Computed values

- orthorhombic ordered Na0.75Li0.25I in Cmmm, neutral vacant Li site, relative to the pure elements, supercell of 32 atoms: TPSS (remark: doubtful: it includes the strain energy of another functional's geometry) defect formation energy 3.5 eV
- Ba2La2NiTe2O12 in R-3, neutral La-on-Te antisite, 38-atom cell, from the pure elements: PBEsol defect formation energy -0.6 eV
- tetragonal ordered Ga0.2Al0.8Sb in I-4, neutral Cu in an interstitial position, relative to the pure elements, supercell of 30 atoms: vdW-DF-cx (remark: doubtful: it includes the strain energy of another functional's geometry) defect formation energy 1.8 eV
- HfSb2 in P4/nmm, neutral Sb vacancy (5-fold site), 24-atom cell, Sb-rich: PBEsol defect formation energy 2.8 eV
- TiMo2Al2 in P4/mbm, neutral Ti vacancy, 30-atom cell, from the pure elements: r²SCAN+SOC defect formation energy 3.4 eV
- tetragonal Al1 Nb2 Pt9 in P4/mmm, neutral vacant Pt site (site 3 of 4), relative to the pure elements, supercell of 24 atoms: PET-OMAD-S (machine-learned potential) defect formation energy 2.0 eV
- cubic O6 Ra2 Te1 Zn1 in Fm-3m, neutral Li in an interstitial position, relative to the pure elements, supercell of 30 atoms: MS1 (remark: doubtful: it includes the strain energy of another functional's geometry) defect formation energy 0.3 eV
- GeSi2 in P-4m2, neutral Si vacancy (site 2 of 5), 48-atom cell, Si-rich: LDA (remark: doubtful: it includes the strain energy of another functional's geometry) defect formation energy 3.2 eV
- monoclinic B3 Ca4 O10 Sm1 in Cm, neutral vacant O site (site 6 of 6), relative to the pure elements, supercell of 36 atoms: r2SCAN (remark: doubtful: it includes the strain energy of another functional's geometry) defect formation energy 6.1 eV
- tetragonal La1 P2 Y1 in P4/mmm, neutral vacant La site, relative to the pure elements, supercell of 32 atoms: LDA (remark: doubtful: it includes the strain energy of another functional's geometry) defect formation energy 7.4 eV
- orthorhombic ordered In0.5Al0.5S in Pnma, neutral Al-on-In antisite, relative to the pure elements, supercell of 32 atoms: LDA (remark: doubtful: it includes the strain energy of another functional's geometry) defect formation energy 0.6 eV
- monoclinic Fe8 Mn1 Pd1 Pt2 in Pm, neutral Fe-on-Pt antisite (next to 11 Fe and 1 Mn), relative to the pure elements, supercell of 24 atoms: HSE06 (remark: not the ground state; doubtful: it includes the strain energy of another functional's geometry) defect formation energy 1.2 eV
- Mg2BiO4 in I41/amd, neutral C interstitial, 28-atom cell, from the pure elements: r2SCAN (remark: doubtful) defect formation energy 0.1 eV
- tetragonal Ag1 Ca2 Cu3 Sn4 in P-4m2, neutral Cu-on-Sn antisite (site 1 of 3), relative to the pure elements, supercell of 30 atoms: PET-OMAD-S (machine-learned potential) defect formation energy 0.7 eV
- TlCdAsBr6 in P312, neutral Tl-on-Br antisite, 27-atom cell, from the pure elements: BLYP (remark: doubtful: it includes the strain energy of another functional's geometry) defect formation energy 1.5 eV
- monoclinic Al5 Ga1 N5 P1 in Cm, neutral vacant Al site (site 2 of 5), relative to the pure elements, supercell of 36 atoms: PBEsol+D3 (remark: doubtful: it includes the strain energy of another functional's geometry) defect formation energy 2.3 eV
- orthorhombic Mo1 Nb1 S8 W2 in Pmm2, neutral vacant W site (site 1 of 2), relative to the pure elements, supercell of 24 atoms: SevenNet-0 (machine-learned potential) (remark: doubtful: it includes the strain energy of another functional's geometry) defect formation energy 4.4 eV
- TaNb2Mo5 in I4/mmm, neutral Mo vacancy (next to 2 Mo, 4 Nb and 2 Ta), 32-atom cell, from the pure elements: r²SCAN+D3(BJ)-ATM defect formation energy 3.6 eV
- trigonal C5 Si3 Ti1 W1 in P3m1, neutral vacant Si site (site 3 of 3), relative to the pure elements, supercell of 40 atoms: r²SCAN+SOC (remark: doubtful: it includes the strain energy of another functional's geometry) defect formation energy 5.0 eV
- cubic Si in Ia-3, neutral lattice vacancy, relative to the pure elements, supercell of 32 atoms: PBEsol defect formation energy 1.7 eV [experiment: Si (diamond, Fd-3m): vacancy formation energy = 3.85 eV]
- Pb2STe in R-3m, neutral Pb-on-S antisite, 32-atom cell, from the pure elements: MS-B86bl (remark: doubtful: it includes the strain energy of another functional's geometry) defect formation energy 2.6 eV
- cubic ordered Hf0.25Zr0.75P in Pm-3m, neutral vacant Zr site, relative to the pure elements, supercell of 32 atoms: r²SCAN+SOC (remark: doubtful) defect formation energy 2.9 eV
- CrPd14Ga in P4/mmm, neutral Pd vacancy (site 2 of 5), 32-atom cell, from the pure elements: PET-OMat-S (machine-learned potential) defect formation energy 1.2 eV
- Ta3Nb5P8 in Amm2, neutral P vacancy (site 3 of 6), 32-atom cell, from the pure elements: BEEF-vdW defect formation energy 4.0 eV
- YHf2Zn6 in P6/mmm, neutral Zn-on-Hf antisite, 27-atom cell, from the pure elements: r2SCAN defect formation energy 1.5 eV
- Y2Pt2Bi in P4/mbm, neutral Pt-on-Y antisite, 30-atom cell, from the pure elements: PET-OMAD-S (machine-learned potential) defect formation energy 3.0 eV
- orthorhombic N2 Ti4 Zn1 in Cmcm, neutral vacant Ti site (14-fold site), relative to the pure elements, supercell of 42 atoms: PBEsol defect formation energy 3.6 eV
- trigonal Fe1 Ge2 Hf6 in P31m, neutral native Hf interstitial, relative to the pure elements, supercell of 27 atoms: PBEsol defect formation energy 3.6 eV
- GaAlSb2 in R3m, neutral Sb vacancy (next to 4 Al), 32-atom cell, from the pure elements: PBEsol defect formation energy 3.2 eV
- hexagonal Fe1 Ni6 Rh1 in P-6m2, neutral Rh-on-Ni antisite (site 2 of 2), relative to the pure elements, supercell of 24 atoms: HSE06 (remark: doubtful: it includes the strain energy of another functional's geometry) defect formation energy -0.4 eV
- orthorhombic Ba1 Na1 Nb2 O6 in Cmmm, neutral native Nb interstitial, relative to the pure elements, supercell of 30 atoms: MS-PBEl (remark: doubtful: it includes the strain energy of another functional's geometry) defect formation energy 4.0 eV
- Ti3GeN in Cmcm, neutral Ge-on-Ti antisite (15-fold site), 30-atom cell, from the pure elements: PBEsol defect formation energy 3.7 eV